With r²SCAN+U, we obtain for Sr3BiMnO6 (P2_1/c, No. 14) a n(Bi 6s) per atom summed over filled states of 1.6, a centroid of the occupied Bi 6s PDOS (E_VBM = 0) of -9.27 eV, a n(Bi 6p) per atom summed over filled states of 1.6, a centroid of the occupied Bi 6p PDOS (E_VBM = 0) of -3.98 eV, a n(Mn 3d) per atom summed over filled states of 4.9 and a centroid of the occupied Mn 3d PDOS (E_VBM = 0) of -3.64 eV.
With r²SCAN+rVV10, we obtain for C13H10ClNO (P-1) a n(N 2p) per atom summed over filled states of 3.8, a centroid of the occupied N 2p PDOS (E_VBM = 0) of -5.95 eV, a n(Cl 3p) per atom summed over filled states of 5.1 and a centroid of the occupied Cl 3p PDOS (E_VBM = 0) of -3.33 eV.
Calculations on AcAgMo2O8 (P-3m1) with r²SCAN yield a n(Ag 4d) per atom summed over filled states of 9.9, a centroid of the occupied Ag 4d PDOS (E_VBM = 0) of -1.02 eV, a n(Ac 6d) per atom summed over filled states of 1.0, a centroid of the occupied Ac 6d PDOS (E_VBM = 0) of -3.35 eV, a n(Ac 5f) per atom summed over filled states of 0.4 and a centroid of the occupied Ac 5f PDOS (E_VBM = 0) of -2.56 eV.
With r²SCAN, we obtain for Zr2PdPt (Pmn21) a n(Zr 4d) per atom summed over filled states of 2.9, an occupied Zr 4d band center relative to the Fermi level of -2.54 eV, a n(Pd 4d) per atom summed over filled states of 9.2, an occupied Pd 4d band center relative to the Fermi level of -3.97 eV, a n(Pt 5d) per atom summed over filled states of 8.8 and an occupied Pt 5d band center relative to the Fermi level of -4.21 eV.